crystal, symmetry, system, functional, remark, result
β-silicon nitride, -, "interstitial Ta atom, net spin 3 μB at charge +2 and 2 μB at charge +1", DD-r2SCAN, -, transition level above valence band (+2/+1) 3.79 eV; transition level below conduction band (+2/+1) 3.16 eV
"gas-phase oxidative addition of SiH2Cl2 to the N,N'-dimethylacetamidinate complex Rh(Me-amd)(CO)2, forming Rh(Me-amd)(SiH2Cl)Cl(CO)2", -, "Me-amd: N,N'-dimethylacetamidinate", ωB97X-D3(BJ), the path may end in a higher isomer of the product, "Si-Cl distance (broken bond, in the product) 4.71 Å; Si-Cl Mayer bond order (broken bond, in the product) 0.06; Rh-Si distance (new bond in the product) 2.30 Å; Rh-Si Mayer bond order (new bond in the product) 0.82; Rh-Cl distance (new bond in the product) 2.47 Å; Rh-Cl Mayer bond order (new bond in the product) 0.79"
niobium disilicide (NbSi2), "P6222, no. 180", "interstitial B diffusion, in the slowest direction, along [001]", RPBE + harmonic transition-state theory on rescaled r2SCAN geometries and vibrations, not checked against measurements, log10 of the diffusivity in m²/s (100 °C) -36.1; log10 of the diffusivity in m²/s (400 °C) -22.6; log10 of the diffusivity in m²/s (800 °C) -16.3; activation energy of diffusion (Arrhenius slope at 400 °C) 2.24 eV; log10 of the diffusion prefactor D0 in m²/s (400 °C) -5.8
product complex of the gas-phase abstraction Ir(Me-amd)(CO)2 + NH2 → Ir(CH3NC(CH3)NCH2)(CO)2 + NH3, -, "doublet; Me-amd: N,N'-dimethylacetamidinate", PW6B95-D3(BJ)//ωB97X-D3(BJ), not checked against measurements, enthalpy at 298 K relative to the separated reactants -102.5 kJ/mol
alpha-gallium(III) nitride, -, "defect pair of Sc at the Ga position and Li at the Ga position, net spin 2 μB at charge 0 and 1 μB at charge -1", hybrid DFT (HSE06), the spin is unsure; such energies were too low in their lab check, vertical emission energy if radiative (electron capture at charge 0) 1.94 eV; vertical photoionization energy (hole release from charge 0) 1.27 eV
amorphous In-Ga oxide (In:Ga = 1:2), -, "O atom (bonded to 1 In and 2 Ga at 1.89 to 2.02 Å), defect-free, quenched sample 7", LAK on r2SCAN geometries, such values missed their lab check; a learned potential made the glass, quadrupole coupling C_Q of ¹⁷O 4.01 MHz
reaction Mo(CH2CHCH2)Cp(CO)* → Mo(CH2CHCH2)(CO)* + (Cp)* on Mo(111), -, -, harmonic transition-state theory on r2SCAN+rVV10//rev-vdW-DF2, "the same calculation in rev-vdW-DF2 missed its lab check on barriers; an adsorbate's ring lies on the surface, and has nearly left its metal; DFT didn't follow the whole path", log10 of the forward rate constant in s⁻¹ (200 °C) 9.1; log10 of the forward rate constant in s⁻¹ (300 °C) 9.9; log10 of the forward rate constant in s⁻¹ (400 °C) 10.5
amorphous In-Ga-Zn oxide (In:Ga:Zn = 3:2:1), -, "O atom (bonded to 4 In; to 3 In without the defect; 3.58 Å from the defect) at an O vacancy (charge +2; the missing O was bonded to 2 In, 1 Ga and 1 Zn; nearest metals Ga at 2.0 Å, In at 2.1 Å, Zn at 2.2 Å, In at 2.2 Å and In at 3.4 Å)", DFT (r2SCAN), "not checked against measurements; a learned potential made the glass; without the cell's charged background, about 0.2 eV higher per unit of positive charge; with the core hole its sign may differ", initial-state O 1s binding-energy shift (relative to its element's mean in the defect-free film) 0.12 eV; initial-state O 1s binding-energy shift (relative to the same atom without the defect) 0.24 eV